Simulation summary

Task: estimate the GGA-PBEsol result for Co3Mn in I4/mmm (remark: doubtful).
Answer: Debye characteristic temperature from elastic data 615.5 K